Relaxed structures from a DFT study of the Cd vacancy at the Te core of the 30° Shockley partial in CdTe (F-43m)

They can include metastable forms and reference structures, such as a clean host or a free molecule. Learned potentials proposed many of the starting structures, and made any amorphous part.

The defect in the dipole's cell (Cd287Te288, charge -2), relaxed in r2SCAN:
575
Lattice="24.8616 -22.7179 1.0841 23.4425 22.7179 -1.3517 0 0 18.5481" pbc="T T T"
Cd 33.184 11.896 -0.684
Te 14.417 10.852 -0.643
Te 30.528 10.895 -0.559
Te 19.837 7.076 -0.466
Te 27.896 7.087 -0.451
Cd 30.551 8.068 -0.531
Te 22.494 10.858 -0.482
Cd 17.1 11.783 -0.536
Cd 25.169 11.818 -0.49
Te 17.13 14.638 -0.543
Te 25.191 14.654 -0.47
Cd 19.821 15.57 -0.47
Cd 27.866 15.643 -0.527
Cd 27.968 4.254 -0.352
Cd 22.513 8.016 -0.436
Te 19.887 18.418 -0.391
Te 27.941 18.467 -0.447
Cd 22.584 19.38 -0.377
Te 30.873 -0.518 -0.123
Cd 17.419 0.489 -0.116
Cd 25.518 0.464 -0.125
Cd 33.49 0.506 -0.122
Te 20.35 -4.251 0.127
Te 28.418 -4.278 0.073
Cd 31.102 -3.36 0.115
Cd 23.018 -3.316 0.064
Te 36.62 -4.216 0.212
Cd 14.94 -3.3 0.23
Te 33.914 -8.05 0.251
Te 17.757 -8.022 0.333
Cd 36.599 -7.098 0.334
Cd 12.344 -6.919 0.521
Te 12.235 -4.082 0.477
Cd 39.331 -3.386 0.608
Te 9.724 -8.003 0.699
Te 7.444 -0.338 0.715
Cd 7.141 -3.098 0.834
Te 39.595 -0.506 0.9
Te 47.594 -0.495 0.861
Cd 44.95 0.471 0.916
Cd 4.806 0.445 1.067
Te 4.956 3.315 1.341
Cd 7.715 4.234 1.274
Cd 39.961 4.376 1.318
Te 39.937 7.183 1.398
Te 7.676 7.094 1.477
Cd 37.234 0.756 1.562
Te 37.259 3.515 1.634
Cd 10.368 8 1.613
Cd 34.541 8.144 1.619
Te 34.531 10.959 1.626
Te 13.13 3.28 1.697
Cd 13.073 11.802 1.668
Te 15.784 7.071 1.773
Te 31.906 7.119 1.783
Cd 18.464 8.001 1.845
Te 18.458 10.851 1.787
Te 26.51 10.865 1.828
Cd 21.139 11.792 1.833
Cd 29.177 11.839 1.763
Te 21.168 14.637 1.847
Te 29.176 14.666 1.791
Cd 23.851 15.597 1.849
Cd 15.796 4.217 1.864
Cd 31.943 4.294 1.869
Te 23.869 7.076 1.889
Cd 26.537 8.031 1.865
Te 23.917 18.435 1.931
Cd 26.607 19.42 1.868
Te 21.276 3.299 1.973
Te 29.315 3.287 1.973
Cd 23.946 4.237 1.989
Te 18.794 -0.466 2.209
Te 26.866 -0.5 2.201
Te 34.873 -0.509 2.207
Cd 13.484 0.483 2.202
Cd 21.459 0.466 2.173
Cd 29.52 0.458 2.181
Cd 24.427 -18.455 2.444
Te 24.373 -4.264 2.387
Te 32.493 -4.278 2.447
Cd 18.958 -3.295 2.417
Cd 27.05 -3.337 2.38
Te 21.733 -19.417 2.512
Te 24.489 -15.614 2.533
Cd 27.187 -14.68 2.511
Te 27.187 -11.832 2.533
Te 29.854 -8.057 2.505
Te 21.78 -8.029 2.536
Cd 24.458 -7.101 2.489
Te 16.297 -4.24 2.547
Cd 35.187 -3.379 2.497
Cd 19.184 -14.615 2.619
Cd 21.831 -10.861 2.568
Cd 29.879 -10.91 2.557
Cd 16.387 -7.063 2.639
Cd 32.543 -7.14 2.564
Te 35.252 -11.853 2.656
Te 19.149 -11.792 2.656
Te 37.95 -8.047 2.671
Cd 13.75 -10.782 2.801
Te 13.7 -7.957 2.81
Cd 40.646 -7.147 2.859
Te 40.704 -4.284 2.926
Cd 8.394 -7.052 3.029
Cd 43.417 -3.362 3.014
Cd 11.061 -3.218 2.98
Te 8.409 -4.237 3.103
Te 43.6 -0.512 3.224
Cd 8.452 0.512 3.169
Cd 40.984 0.51 3.224
Te 3.328 -0.462 3.354
Te 11.116 -0.44 3.444
Cd 0.675 0.479 3.431
Te 41.198 3.317 3.617
Te 8.937 3.318 3.706
Cd 38.587 8.139 3.714
Te 35.906 7.22 3.924
Cd 11.664 4.174 3.956
Cd 35.862 4.42 3.962
Te 11.702 7.045 3.952
Te 14.411 10.833 3.998
Cd 33.172 11.876 3.955
Cd 14.39 7.963 4.084
Cd 30.545 8.057 4.104
Te 30.517 10.883 4.077
Cd 17.094 11.771 4.102
Cd 25.161 11.809 4.147
Te 17.13 14.628 4.094
Cd 27.849 15.621 4.117
Te 17.224 3.296 4.2
Te 33.292 3.316 4.193
Te 19.828 7.077 4.176
Te 27.89 7.08 4.184
Cd 22.505 8.012 4.203
Te 22.485 10.853 4.156
Te 25.174 14.645 4.169
Cd 19.82 15.566 4.165
Te 19.891 18.415 4.244
Te 27.891 18.449 4.195
Te 25.306 3.288 4.317
Cd 19.894 4.237 4.278
Cd 27.961 4.247 4.284
Cd 22.588 19.382 4.253
Te 22.832 -0.484 4.499
Te 30.876 -0.519 4.51
Cd 25.494 0.455 4.498
Cd 33.492 0.507 4.513
Te 14.886 -0.469 4.571
Cd 17.522 0.486 4.58
Cd 28.464 -18.467 4.715
Te 28.419 -4.28 4.707
Te 20.326 -4.25 4.732
Cd 22.996 -3.316 4.687
Te 25.748 -19.403 4.757
Cd 20.444 -18.438 4.838
Te 28.507 -15.616 4.836
Te 25.809 -8.048 4.808
Cd 20.415 -7.079 4.844
Cd 28.494 -7.126 4.818
Cd 31.101 -3.361 4.751
Te 20.483 -15.606 4.927
Cd 23.17 -14.659 4.855
Cd 31.208 -14.696 4.879
Te 23.162 -11.821 4.882
Te 31.221 -11.837 4.887
Cd 25.848 -10.89 4.851
Te 33.915 -8.055 4.897
Te 17.743 -8.02 4.946
Te 36.619 -4.216 4.851
Cd 14.989 -3.267 4.899
Cd 33.916 -10.923 4.978
Cd 17.794 -10.844 4.972
Cd 36.598 -7.098 4.975
Te 15.108 -11.76 5.097
Cd 12.397 -7.084 5.196
Cd 39.329 -3.386 5.245
Te 9.722 -8.026 5.338
Te 12.363 -4.273 5.262
Cd 7.126 -3.276 5.45
Te 39.593 -0.506 5.535
Te 47.615 -0.492 5.476
Cd 44.965 0.469 5.545
Te 7.257 -0.45 5.594
Cd 4.612 0.487 5.716
Cd 39.959 4.375 5.946
Cd 12.474 0.314 5.951
Te 4.887 3.321 5.985
Cd 7.612 4.232 6.023
Te 39.932 7.182 6.014
Te 7.667 7.087 6.132
Cd 37.231 0.755 6.195
Te 13.027 3.164 6.263
Te 37.257 3.514 6.267
Cd 10.383 7.946 6.295
Cd 34.538 8.123 6.254
Te 34.529 10.935 6.259
Cd 13.064 11.787 6.305
Te 15.739 6.969 6.405
Te 31.901 7.107 6.417
Te 18.434 10.81 6.424
Cd 29.168 11.822 6.402
Te 29.165 14.648 6.43
Cd 15.735 4.081 6.489
Cd 31.941 4.283 6.504
Te 23.864 7.071 6.525
Cd 18.408 7.951 6.482
Cd 26.532 8.022 6.501
Te 26.5 10.856 6.465
Cd 21.113 11.766 6.471
Te 21.149 14.615 6.484
Cd 23.829 15.581 6.49
Cd 26.579 19.397 6.529
Te 21.274 3.295 6.608
Te 29.313 3.28 6.607
Cd 23.941 4.234 6.626
Te 23.892 18.421 6.571
Te 26.864 -0.506 6.82
Te 34.871 -0.51 6.844
Cd 21.502 0.465 6.822
Cd 29.518 0.452 6.81
Te 18.856 -0.48 6.894
Te 24.366 -4.266 7.006
Cd 27.043 -3.342 7.011
Te 21.734 -19.417 7.149
Cd 24.428 -18.455 7.079
Te 29.85 -8.056 7.147
Cd 24.452 -7.103 7.118
Te 32.49 -4.278 7.086
Cd 35.185 -3.38 7.135
Cd 18.978 -3.309 7.054
Te 24.484 -15.614 7.172
Cd 27.178 -14.678 7.155
Cd 19.181 -14.62 7.249
Te 27.182 -11.83 7.175
Cd 21.825 -10.862 7.197
Cd 29.874 -10.909 7.204
Te 21.772 -8.03 7.158
Cd 32.539 -7.14 7.205
Te 16.332 -4.262 7.209
Te 35.251 -11.896 7.306
Te 19.144 -11.797 7.277
Te 37.945 -8.06 7.308
Cd 16.406 -7.074 7.276
Cd 13.77 -10.867 7.445
Te 13.75 -8.055 7.482
Cd 40.642 -7.156 7.493
Te 40.7 -4.291 7.561
Cd 43.411 -3.363 7.644
Cd 11.043 -3.244 7.593
Cd 8.392 -7.097 7.676
Te 8.4 -4.283 7.759
Te 43.598 -0.512 7.848
Cd 8.622 0.431 7.919
Cd 40.983 0.516 7.857
Te 3.277 -0.483 8.03
Cd 0.63 0.476 8.085
Te 11.191 -0.544 8.258
Te 41.192 3.324 8.253
Te 8.921 3.266 8.365
Cd 38.596 8.087 8.353
Cd 11.678 4.008 8.601
Cd 35.858 4.405 8.6
Te 11.714 6.919 8.611
Te 35.903 7.204 8.562
Te 14.4 10.801 8.63
Cd 33.174 11.843 8.592
Cd 14.376 7.929 8.706
Cd 30.545 8.044 8.74
Te 30.514 10.868 8.712
Cd 17.08 11.752 8.735
Te 17.117 14.611 8.73
Te 17.192 3.226 8.832
Te 33.287 3.308 8.831
Te 19.809 7.048 8.804
Te 27.889 7.074 8.819
Cd 22.484 7.995 8.834
Te 22.471 10.837 8.791
Cd 25.146 11.795 8.784
Te 25.159 14.631 8.806
Cd 19.806 15.554 8.801
Cd 27.835 15.602 8.756
Te 27.878 18.429 8.842
Te 25.312 3.286 8.95
Cd 19.85 4.202 8.9
Cd 27.966 4.243 8.919
Te 19.87 18.404 8.879
Cd 22.562 19.374 8.893
Te 14.809 -0.545 9.127
Te 22.882 -0.492 9.134
Te 30.867 -0.521 9.147
Cd 25.535 0.457 9.134
Cd 17.414 0.374 9.219
Cd 33.485 0.499 9.15
Te 28.41 -4.281 9.342
Cd 23.019 -3.325 9.324
Te 25.726 -19.408 9.404
Cd 28.432 -18.465 9.398
Te 25.798 -8.044 9.445
Te 20.356 -4.264 9.369
Cd 31.093 -3.363 9.387
Cd 20.44 -18.435 9.474
Te 28.498 -15.617 9.48
Cd 23.162 -14.656 9.493
Cd 31.201 -14.703 9.541
Te 23.151 -11.817 9.518
Te 31.218 -11.846 9.531
Cd 25.838 -10.887 9.491
Te 33.913 -8.063 9.533
Cd 20.431 -7.091 9.483
Cd 28.485 -7.127 9.458
Te 36.619 -4.221 9.487
Te 20.474 -15.602 9.564
Cd 17.805 -10.868 9.607
Cd 33.915 -10.931 9.614
Te 17.765 -8.047 9.578
Cd 36.596 -7.103 9.611
Cd 15.041 -3.268 9.583
Te 15.13 -11.817 9.741
Cd 12.405 -7.146 9.825
Te 12.406 -4.348 9.852
Cd 39.33 -3.387 9.881
Te 9.723 -8.062 9.98
Cd 7.117 -3.31 10.103
Te 47.578 -0.5 10.122
Te 39.597 -0.507 10.171
Cd 44.936 0.471 10.183
Te 7.235 -0.483 10.256
Cd 4.596 0.477 10.376
Te 4.892 3.308 10.636
Cd 39.958 4.373 10.592
Cd 7.628 4.195 10.718
Te 39.929 7.179 10.674
Cd 37.232 0.749 10.832
Te 7.67 7.055 10.776
Te 37.256 3.509 10.907
Cd 10.386 7.921 10.913
Cd 34.536 8.107 10.894
Te 34.527 10.917 10.903
Cd 13.06 11.776 10.935
Te 13.108 3.13 10.994
Te 15.756 7.01 11.043
Cd 29.163 11.804 11.036
Cd 15.774 4.146 11.112
Cd 31.94 4.276 11.144
Te 31.898 7.099 11.057
Cd 18.432 7.966 11.115
Cd 26.532 8.016 11.135
Te 18.436 10.82 11.06
Te 26.494 10.848 11.099
Cd 21.116 11.769 11.108
Te 21.143 14.615 11.121
Te 29.151 14.628 11.067
Cd 23.825 15.576 11.129
Te 21.278 3.297 11.228
Te 29.311 3.278 11.247
Te 23.863 7.07 11.155
Te 23.871 18.414 11.205
Cd 26.554 19.393 11.168
Cd 23.945 4.235 11.255
Cd 21.561 0.476 11.444
Te 18.929 -0.502 11.478
Te 26.865 -0.503 11.475
Te 34.87 -0.513 11.48
Cd 13.633 0.334 11.497
Cd 29.519 0.45 11.455
Cd 24.417 -18.451 11.731
Te 24.37 -4.264 11.656
Te 32.487 -4.281 11.72
Cd 19.035 -3.323 11.704
Cd 27.046 -3.339 11.651
Te 21.724 -19.417 11.788
Te 24.477 -15.611 11.809
Cd 27.173 -14.676 11.803
Te 27.177 -11.829 11.811
Cd 21.821 -10.862 11.842
Cd 29.873 -10.917 11.849
Te 29.847 -8.063 11.783
Te 21.772 -8.03 11.809
Cd 24.451 -7.102 11.763
Cd 32.534 -7.142 11.838
Te 16.403 -4.326 11.835
Cd 35.182 -3.383 11.77
Cd 19.176 -14.619 11.893
Te 35.251 -11.918 11.934
Te 19.139 -11.796 11.931
Te 37.942 -8.07 11.942
Cd 16.432 -7.141 11.917
Cd 13.78 -10.932 12.079
Te 13.778 -8.123 12.098
Cd 40.638 -7.161 12.129
Te 40.697 -4.296 12.199
Cd 11.083 -3.544 12.205
Cd 8.377 -7.134 12.309
Cd 43.409 -3.367 12.288
Te 8.375 -4.324 12.413
Te 43.596 -0.516 12.496
Cd 40.981 0.51 12.499
Te 11.065 -0.706 12.736
Te 3.234 -0.492 12.662
Cd 8.34 0.418 12.71
Cd 0.602 0.483 12.722
Te 41.191 3.318 12.896
Te 8.969 3.219 13.028
Cd 38.591 8.113 13.01
Cd 35.862 4.409 13.239
Te 35.904 7.208 13.206
Cd 33.166 11.84 13.232
Cd 11.717 4.05 13.283
Te 11.713 6.947 13.25
Cd 14.377 7.947 13.345
Te 14.403 10.817 13.267
Te 19.833 7.076 13.441
Cd 30.543 8.041 13.379
Te 22.48 10.848 13.428
Te 30.509 10.865 13.352
Cd 17.085 11.761 13.373
Cd 25.156 11.796 13.422
Te 17.121 14.619 13.367
Te 25.158 14.629 13.442
Cd 19.811 15.56 13.442
Cd 27.833 15.598 13.396
Te 17.238 3.298 13.468
Te 33.289 3.311 13.471
Cd 19.91 4.237 13.535
Te 27.886 7.074 13.458
Cd 22.511 8.009 13.472
Te 19.879 18.41 13.52
Te 27.849 18.417 13.471
Cd 22.575 19.378 13.541
Te 25.306 3.288 13.586
Cd 27.963 4.243 13.558
Te 15.059 -0.549 13.81
Te 22.861 -0.483 13.8
Te 30.872 -0.519 13.788
Cd 17.658 0.501 13.785
Cd 25.519 0.459 13.785
Cd 33.49 0.502 13.788
Te 25.734 -19.405 14.041
Te 20.362 -4.26 14.041
Te 28.413 -4.277 13.982
Cd 31.097 -3.36 14.024
Cd 23.026 -3.315 13.974
Cd 28.454 -18.472 14.066
Cd 20.435 -18.436 14.116
Te 28.503 -15.621 14.116
Cd 23.161 -14.656 14.134
Cd 25.839 -10.888 14.13
Te 25.802 -8.045 14.084
Cd 20.431 -7.09 14.135
Cd 28.486 -7.122 14.091
Te 36.617 -4.223 14.122
Cd 15.07 -3.358 14.138
Te 20.474 -15.603 14.205
Cd 31.219 -14.736 14.2
Te 31.221 -11.869 14.166
Te 23.152 -11.818 14.158
Cd 33.912 -10.937 14.238
Te 33.911 -8.067 14.163
Cd 36.594 -7.106 14.244
Cd 17.798 -10.864 14.262
Te 17.762 -8.041 14.254
Te 15.117 -11.79 14.422
Cd 12.429 -7.281 14.441
Te 12.491 -4.475 14.445
Cd 39.327 -3.39 14.518
Te 9.718 -8.066 14.622
Cd 7.038 -3.204 14.693
Te 39.593 -0.509 14.811
Te 47.591 -0.497 14.778
Cd 44.947 0.468 14.828
Cd 4.631 0.436 14.977
Te 7.233 -0.469 15.088
Cd 39.959 4.375 15.231
Te 4.938 3.289 15.266
Te 39.933 7.181 15.316
Te 7.686 6.99 15.417
Te 10.976 -0.554 15.534
Cd 37.233 0.754 15.473
Te 37.257 3.513 15.547
Cd 7.73 4.084 15.47
Cd 10.363 7.946 15.549
Cd 34.54 8.126 15.533
Te 34.532 10.939 15.545
Cd 13.061 11.788 15.572
Te 13.169 3.257 15.658
Te 15.788 7.068 15.677
Te 31.903 7.11 15.697
Te 18.455 10.849 15.698
Te 26.51 10.863 15.739
Cd 21.137 11.789 15.747
Cd 29.177 11.834 15.676
Te 29.183 14.658 15.699
Cd 15.833 4.217 15.765
Cd 31.942 4.287 15.782
Te 23.873 7.078 15.798
Cd 18.467 8.001 15.754
Cd 26.541 8.029 15.777
Te 21.16 14.633 15.759
Cd 23.842 15.592 15.768
Te 23.904 18.428 15.849
Cd 26.589 19.43 15.813
Te 21.284 3.304 15.877
Te 29.313 3.284 15.885
Cd 23.953 4.241 15.897
Cd 13.583 0.442 15.982
Te 26.866 -0.5 16.115
Te 34.871 -0.511 16.119
Cd 21.52 0.479 16.114
Cd 29.521 0.456 16.093
Te 18.865 -0.469 16.172
Te 24.376 -4.263 16.301
Cd 19.013 -3.299 16.35
Cd 27.052 -3.336 16.293
Te 21.726 -19.418 16.424
Cd 24.419 -18.454 16.364
Te 24.481 -15.612 16.445
Cd 27.179 -14.682 16.439
Te 27.181 -11.832 16.446
Te 29.85 -8.055 16.414
Cd 24.458 -7.1 16.402
Te 32.49 -4.278 16.356
Cd 35.185 -3.381 16.407
Cd 19.18 -14.619 16.535
Cd 21.828 -10.863 16.483
Cd 29.872 -10.907 16.468
Te 21.78 -8.03 16.454
Cd 32.539 -7.139 16.468
Te 16.359 -4.26 16.502
Cd 11.003 -3.273 16.535
Te 35.249 -11.898 16.565
Te 19.146 -11.796 16.574
Te 37.944 -8.059 16.578
Cd 16.404 -7.084 16.566
Cd 13.77 -10.851 16.759
Te 13.743 -8.032 16.819
Cd 40.641 -7.154 16.766
Te 40.699 -4.29 16.835
Cd 8.397 -7.031 16.939
Cd 43.412 -3.364 16.925
Te 8.373 -4.23 17.002
Te 43.596 -0.514 17.136
Cd 40.982 0.512 17.135
Te 3.286 -0.465 17.33
Cd 0.649 0.477 17.372
Te 41.194 3.319 17.532
Cd 38.592 8.12 17.646
Te 9.058 3.026 17.698
Te 35.905 7.217 17.843
Cd 11.603 4.154 17.891
Cd 35.861 4.417 17.878
Te 11.739 7.03 17.877
Cd 14.409 7.987 17.986
Te 17.226 3.31 18.121
Te 33.29 3.316 18.108
Te 25.312 3.294 18.228
Cd 19.905 4.232 18.185
Te 14.754 -0.478 18.416
Te 22.859 -0.483 18.439
Te 25.741 -19.405 18.671
Cd 28.467 -18.497 18.663
Te 28.51 -15.634 18.746
Te 25.808 -8.045 18.722
Cd 28.493 -7.124 18.729
Cd 20.44 -18.437 18.752
Te 20.48 -15.605 18.843
Cd 23.168 -14.659 18.771
Cd 31.212 -14.703 18.778
Te 23.16 -11.82 18.796
Te 31.22 -11.844 18.788
Cd 25.846 -10.887 18.764
Cd 20.428 -7.082 18.77
Cd 33.912 -10.916 18.867
Cd 17.803 -10.846 18.896
Te 15.125 -11.78 19.057
